## P21/c monoclinic phase of Hf0.75Zr0.25O2 with Gd dopants at 6.25% of cation sites and charge-neutralizing O vacancies at 1.56% of sites, stress-free, Hf23Zr7Gd2O63 SQS supercell, one configuration
r2SCAN+rVV10 results
effective coordination number of O: 3.4
mean bond length of O: 2.134 Å

## cubic zirconium(III) nitride (Fm-3m, no. 225), He trapped at a vacancy of Zr, nearest neighbors of He: 6 N
r2SCAN results
shortest He-N distance: 2.40 Å
distance of He from the nearest ideal Zr site (a vacated one): 0.00 Å

## a-GaZnO (Ga:Zn = 1:5), Zn atom (bonded to 5 O at 2.01 to 2.24 Å), undefected host, quenched structure no. 3
r2SCAN with semicore states results
remark: such values missed their lab check; a learned potential made the glass
quadrupole coupling C_Q of ⁶⁷Zn: 9.4 MHz

## orthorhombic hafnium(IV) oxide (Pca21, no. 29), Si-Si pair (Si_{Hf}–Si_{Hf}), defect charge -2, C1 point symmetry
r2SCAN results
mean distance from Si to 3 O neighbours (for the defect's Si with the shorter distance to its nearest O): 1.658 Å
mean distance from Si to 3 O neighbours (for the defect's Si with the longer distance to its nearest O): 1.662 Å
net spin moment: 0 μB

## a-InGaZnO (In:Ga:Zn = 1:3:6), O atom (bonded to 2 Ga and 1 Zn; 3.24 Å from the defect) at an O vacancy holding one H (charge +1; as H on metal; the missing O was bonded to 1 Ga and 3 Zn; nearest metals Zn at 1.6 Å, Ga at 2.3 Å, Zn at 2.5 Å, Ga at 3.0 Å and Zn at 3.2 Å)
HSE06 on r2SCAN geometries results
remark: such values missed their lab check; a learned potential made the glass
quadrupole coupling C_Q of ¹⁷O: 4.69 MHz

## one Mg adatom at the triangular-microfaceted B step of the Zn(0001) surface
transition-state theory on r2SCAN+rVV10 results
remark: this method missed its lab check on barriers; only a scale, as the barrier is under 3 kT
rate per path of descending the step by a hop (100 °C): 1.7e+11 s⁻¹
rate per path of descending the step by a hop (250 °C): 3.5e+11 s⁻¹
rate per path of descending the step by a hop (400 °C): 5.2e+11 s⁻¹

## Si0.5Ge0.5(100)-(2×1):H (one H per dimer atom), etch step (*Si)Ge(OH)3 + H2O(g) → *SiH + Ge(OH)4(g) (H2O breaking the last Ge-Si back bond; once the site has reacted with 2 H2O), reaction site: Ge, initial bonds to O: 1.78, 1.79 and 1.80 Å, to Si: 2.39 Å, bond broken: 2.39 Å, cell area: 1.22 nm²
rev-vdW-DF2//r2SCAN+rVV10 results
remark: not checked against measurements; one random arrangement of the alloy
adsorption energy before reaction (negative if bound): -0.45 eV

## wurtzite ZnO with Na on 16.7% of the cation sites and Y on 16.7% of the cation sites, stress-free, one quasi-random Zn32Na8Y8O48 cell
LDA results
remark: not checked against measurements; functionals disagree widely
electromechanical coupling kt²: 13.7 %

## surface reaction CH3OH_ads → CH3O_ads + H_ads on Ir(111) with 3.9 × 10¹⁴ cm⁻² of preadsorbed CO, surface cell area 1.03 nm²
harmonic transition-state theory on r2SCAN+rVV10//rev-vdW-DF2 results
remark: the same calculation in rev-vdW-DF2 missed its lab check on clean surfaces' barriers; any barrier to entering the layer is left out
log10 of the reaction probability per collision from the gas (300 °C, if the layer doesn't block it): -2.8

## a-GaZnO (Ga:Zn = 5:1), Ga atom (neighbours O at 1.87, 1.93, 1.96 and 2.05 Å; H at 1.63 Å; nearest metal Ga at 2.88 Å; 1.63 Å from the defect) at an O vacancy with one H 2.1 Å away (charge -1; as H on metal; the missing O was bonded to 3 Ga; the metals nearest to the vacant site are Ga at 1.5 Å, Ga at 1.7 Å, Ga at 2.5 Å, Ga at 3.5 Å and Zn at 3.5 Å)
r2SCAN results
remark: not checked against measurements; a learned potential made the glass; metals trap two of the electrons; without the cell's charged background, about 0.2 eV higher per unit of positive charge; with the core hole its sign may differ
initial-state Ga 1s binding-energy shift (relative to its element's mean in the defect-free film): 0.05 eV
initial-state Ga 1s binding-energy shift (relative to the same atom without the defect): -0.15 eV

## perovskite-phase SrZrO3 with 1 zirconium substituted for strontium and 1 strontium vacancy for every 8 formula units, lowest-total-energy arrangement found, relaxed lattice and positions, Pmm2, c ≥ b ≥ a in pseudocubic axes
r2SCAN+rVV10 results
remark: not checked against measurements; includes local shifts around the defects
mean polar displacement of Zr along a: 0.000 Å
mean polar displacement of Zr along b: 0.000 Å
mean polar displacement of Zr along c: 0.102 Å

## AgCl(s) (Fm-3m), etch reaction AgCl(s) + TMEDA(g) → AgCl(TMEDA)(g) (TMEDA = tetramethylethylenediamine)
ωB97M-V//r2SCAN+rVV10 results
remark: only r2SCAN+rVV10 has a lab check's verdict
overall reaction energy per atom removed: 0.80 eV

## 4H-carborundum, C-C pair (C_{i}–C_{Si}), 4H polytype, charge +1, spin 1/2, on the quasi-cubic site of Si, about Cs symmetry, nucleus: C with 3 C at 1.40 to 1.52 Å, part of the defect and with the most spin
HSE06 results
isotropic ¹³C hyperfine coupling a: 110 MHz
axial ¹³C hyperfine coupling b (A∥ = a + 2b): 64.0 MHz
net spin on the atom (in its Voronoi cell): 0.594 electrons
net s spin on the atom (in its PAW sphere): 0.027 electrons
net p spin on the atom (in its PAW sphere): 0.347 electrons

## clean (100) surface of silicon with buckled dimers in a p(2×2) arrangement, one impact of a neutral 25 eV F atom, arriving at 90° to the surface plane, directed at a point 0.1 Å from the highest silicon atom, line of approach 0.10 Å from top Si and 1.82 Å from Si 1.4 Å down from the top, target at 0 K, depths beneath the host's outermost atom, negative toward the vacuum
r2SCAN molecular dynamics results
remark: the pseudopotentials make the closest collision's repulsion too low; one trajectory, not a mean
kinetic energy of the projectile (at 39.8 fs): 0.83 eV

## trigonal tantalum heminitride (P-31m, no. 162), Br in an interstitial position (Br_{i}), most stable interstitial site, Br with 6 Ta + 3 N neighbours, Ta/N host atoms relaxed away from ideal sites
r2SCAN results
vibrational energy ħω of Br in the fixed host (lowest of three modes): 20 meV
vibrational energy ħω of Br in the fixed host (middle of three modes): 30 meV
vibrational energy ħω of Br in the fixed host (highest of three modes): 43 meV

## wurtzite AlN co-doped with In (8.33% of cation sites) and Y (8.33% of cation sites), fully relaxed, one Al40In4Y4N48 SQS, lowest unconstrained polarization switching pathway found for 48 f.u.
r2SCAN results
remark: not checked against measurements
switching barrier: 79.7 meV per formula unit

## a-InGaZnO (In:Ga:Zn = 1:1:4), O atom (neighbours Ga at 1.87 Å (which has 4 O), Ga at 1.91 Å (5 O), Zn at 2.02 Å (4 O)), undefected host, quenched structure no. 6
r2SCAN results
remark: not checked against measurements; a learned potential made the glass
initial-state O 1s binding-energy shift (relative to its element's mean in the defect-free film): 0.38 eV

## a-InGaO (In:Ga = 2:1), O atom (bonded to 1 In and 2 Ga; 3.32 Å from the defect) at interstitial H (charge -1; as H on metal; nearest metals Ga at 1.6 Å, In at 2.5 Å, In at 2.8 Å, In at 3.0 Å and Ga at 3.2 Å)
HSE06 on r2SCAN geometries results
remark: such values missed their lab check; a learned potential made the glass; usually not the lowest form at this charge
quadrupole coupling C_Q of ¹⁷O: 5.43 MHz

## reaction RhCp(CO)* → Rh(CO)* + (Cp)* on Rh(100)
harmonic transition-state theory on rev-vdW-DF2 results
remark: this method missed its lab check on barriers
log10 of the backward rate constant in s⁻¹ (300 °C, per site at unit coverages): 5.1

## cubic Mo3Al intermetallic (Pm-3n, no. 223), La substituting for Al (La_{Al})
r2SCAN results
remark: not checked against measurements
solution energy (against bulk La and bulk Al): 5.68 eV

## alpha-cristobalite SiO2 (101) surface carrying 4.9 × 10¹⁴ single silanols/cm², band of the O-H stretch of weakly hydrogen-bonded OH bonded to Si (the lower in wavenumber of 2 such; 2 modes per cell) at the reacting site before the step Ru(chd)(CO)3 → Ru(chd)(CO)2* + CO (chd = 1,3-cyclohexadiene), cell area 1.6 nm²
r2SCAN+rVV10 results
mean length of the stretching bonds: 0.968 Å
Cartesian force constant between the bond's two atoms (along the bond): 47.1 eV/Å²
hydrogen-bond length from H to O: 2.30 Å

## amorphous SiOCN with 11% H (modelled as Si40O40N18C10H14), reaction Si-N + HBr → Si-Br + H-N of one molecule with one Si-N bond, at one 1.78 Å bond picked as typical, with the attacked Si bonded to 1 O, 2 N and 1 C, and the leaving N to 3 Si at angles of 109° and 126° to the bond
PBE0-D3(BJ) on r2SCAN+rVV10 geometries results
remark: the same calculation in r2SCAN+rVV10 missed its lab check on reaction energies; the glass is a bond-switching model; the attacked bond doesn't fully break
reaction energy (from the free gas and the empty glass, negative if favourable): 0.60 eV

## the reaction Al(N(CH3)2)3* + NiCl2* → Al(N(CH3)2)3Cl* + NiCl* on Al-terminated NiAl(100)
harmonic transition-state theory on r2SCAN+rVV10//rev-vdW-DF2 results
remark: the same calculation in rev-vdW-DF2 missed its lab check on barriers; close to its periodic image, so may depend on the cell's size
log10 of the forward rate constant in s⁻¹ (200 °C, per site at unit coverages): 1.3
log10 of the forward rate constant in s⁻¹ (300 °C, per site at unit coverages): 3.2
log10 of the forward rate constant in s⁻¹ (400 °C, per site at unit coverages): 4.5
log10 of the backward rate constant in s⁻¹ (300 °C, per site at unit coverages): 6.4

## a-GaZnO (Ga:Zn = 1:1), O atom (bonded to 2 Ga and 2 Zn at 1.83 to 2.33 Å), undefected host, quenched structure no. 6
r2SCAN with semicore states results
remark: such values missed their lab check; a learned potential made the glass; the sign means little, as η is near 1
quadrupole coupling C_Q of ¹⁷O: 2.96 MHz